We ran SG4 on AgZn₂GaTe₄ in I4̄2m, tetragonal and found that its lowest optical phonon frequency at Γ (imaginary shown as negative) is 37.78 cm-1.